First-principles data

Ta on Zr's site in HfZrO4 in P-1 (an ordered alloy) was studied in HSE06 hybrid DFT (remark: this method missed its lab check), where its maximum stable charge state equals 1 e and its minimum stable charge q_min equals -1 e.